First-principles data

Crystal  Space group  Theory  ΔE_f [eV per atom]  experiment
Mo(SO4)S  P4/nmm, No. 129  r²SCAN+U  -1.32  -
CsMnBi  P4/nmm  r²SCAN+rVV10  -0.40  -
AlB2-type TiB2  P6/mmm  r2SCAN meta-GGA  -1.12  formation enthalpy = -76.14 kcal/mol (298 K, direct synthesis calorimetry)
WO3  P-3c1, No. 165  HSE06 hybrid DFT  -2.12  WO3 (P21/c): formation enthalpy = -201.45 kcal/mol (298 K, yellow form)
CsIn2SbAs  R-3m, No. 166  r²SCAN+rVV10  -0.40  -
GaSi4As  Imm2, No. 44  r2SCAN meta-GGA  -0.09  -
HfZr2Ta2O11  Pnna  r2SCAN meta-GGA  -3.44  -
Ba2CuO3  C2/m, No. 12  r²SCAN+U  -2.23  -
PbDyBi3Si3O13  P2_1, No. 4  r2SCAN meta-GGA  -2.38  -
Ag3PSe4  I-42m  r²SCAN+rVV10  -0.11  -
V2O5  P2_1/c, No. 14  r²SCAN+U  -2.28  V2O5 (Pmmn): formation enthalpy = -1551.3 kJ/mol (298 K)
B6P  R-3m, No. 166  r2SCAN meta-GGA  -0.33  formation enthalpy = -129.7 kJ/mol (298 K, from white phosphorus; uncertainty up to 25 kcal/mol; assumed Debye temperature used, vapour equilibrium)
BeAu2SiTe4  I-4  r2SCAN meta-GGA  -0.12  -
Sc3CuAl7Ge  Pmmm  r2SCAN meta-GGA  -0.46  -
AuGaTe2  I-42d, No. 122  HSE06 hybrid DFT  -0.32  -
HfOS  P2_13, No. 198  r2SCAN meta-GGA  -2.81  -